Simulation summary

Q: What does rev-vdW-DF2 give for CH3C(ads) → CH2C(ads) + H(ads) on Ti5Si3(0001) with mixed Si/Ti termination (remark: this method missed its lab check; the program warned about an electronic state; the barrier may be too low, as DFT didn't follow the whole path)?
A: The ETS − EIS, with the adsorbed reactant as initial state is 0.81 eV.